DFT results

| formula | functional | remark | result |
|---|---|---|---|
| OH2 on Se's site in free-standing monolayer 2H-WSe2 | r2SCAN+rVV10 | the same atoms are lower as another defect; not checked against measurements | formation energy when neutral (from O2 gas, H2 gas and solid Se) 0.06 eV |
| Nb on W's site beside P on S's site in free-standing monolayer 2H-WS2 | HSE06 | not checked against measurements | formation energy when neutral (from bcc Nb, black P, bcc W and α-S) 1.63 eV |
| substitutional W on the Te site in freestanding 2H-MoTe2 monolayer | rev-vdW-DF2 | not checked against measurements | E_form (neutral) w.r.t. bcc W and solid Te 4.55 eV |